Computed values

- (Mg, Si)-codoped w-GaN with Mg on 8.33% and Si on 8.33% of cation sites, (0001) film, 0% epitaxial strain, one Ga40Mg4Si4N48 SQS supercell: DFT-LDA (remark: not checked against measurements) static permittivity perpendicular to c (at fixed strain) 9.78, static permittivity along c (at fixed strain) 10.81
- wurtzite BeO with Zn on 4.17% of the cation sites, stress-free, one quasi-random Be46Zn2O48 cell: HSE06 hybrid DFT (remark: not checked against measurements) static permittivity perpendicular to c (at fixed strain) 6.87, static permittivity along c (at fixed strain) 7.66, optical permittivity perpendicular to c 2.97, optical permittivity along c 3.02
- wz-GaN with a cation-site In concentration of 33.3%, (0001) film, -2% epitaxial strain, one Ga32In16N48 SQS supercell: r2SCAN+rVV10 (remark: not checked against measurements) static permittivity perpendicular to c (at fixed strain) 10.17, static permittivity along c (at fixed strain) 11.53
- (Ca, Zr)-codoped w-AlN with Ca on 8.33% and Zr on 8.33% of cation sites, (0001) film, -3% epitaxial strain, one Al40Ca4Zr4N48 SQS supercell: r2SCAN+rVV10 (remark: not checked against measurements) static permittivity perpendicular to c (at fixed strain) 8.76, static permittivity along c (at fixed strain) 10.59
- (Li, B)-codoped w-ZnO with Li on 8.33% and B on 8.33% of cation sites, zero pressure, one Zn40Li4B4O48 SQS: DFT-LDA (remark: not checked against measurements) static permittivity perpendicular to c (at fixed strain) 9.82, static permittivity along c (at fixed strain) 9.88
- wz-Al0.75Sc0.25N with a cation-site Ga concentration of 50%, zero pressure, one Ga24Sc12Al12N48 SQS: r2SCAN meta-GGA static permittivity perpendicular to c (at fixed strain) 9.99, static permittivity along c (at fixed strain) 12.25
- wurtzite AlN with In on 16.7% of the cation sites, (0001) film at +1% biaxial strain, one quasi-random Al40In8N48 cell: DFT-LDA (remark: not checked against measurements) static permittivity perpendicular to c (at fixed strain) 8.90, static permittivity along c (at fixed strain) 10.34
- wz-GaN with a cation-site B concentration of 16.7%, (0001) film, 0% epitaxial strain, one Ga40B8N48 SQS supercell: DFT-LDA (remark: not checked against measurements) static permittivity perpendicular to c (at fixed strain) 9.99, static permittivity along c (at fixed strain) 13.45
- (Ca, Hf)-codoped w-GaN with Ca on 16.7% and Hf on 16.7% of cation sites, (0001) film, -2% epitaxial strain, one Ga32Ca8Hf8N48 SQS supercell: r2SCAN meta-GGA (remark: not checked against measurements) static permittivity perpendicular to c (at fixed strain) 10.76, static permittivity along c (at fixed strain) 12.69
- wz-AlN with a cation-site Sb concentration of 16.7%, zero pressure, one Al40Sb8N48 SQS: r2SCAN meta-GGA static permittivity perpendicular to c (at fixed strain) 15.19, static permittivity along c (at fixed strain) 18.47
- wurtzite AlN with Be on 6.25% of the cation sites and compensating vacancies on 2.08% of the N sites, zero pressure, one Al45Be3N47 SQS: r2SCAN+rVV10 static permittivity perpendicular to c (at fixed strain) 7.95, static permittivity along c (at fixed strain) 9.36
- wz-Al0.67Sc0.33N with a cation-site Ga concentration of 16.7%, zero pressure, one Al24Sc16Ga8N48 SQS: r2SCAN+rVV10 static permittivity perpendicular to c (at fixed strain) 9.73, static permittivity along c (at fixed strain) 13.05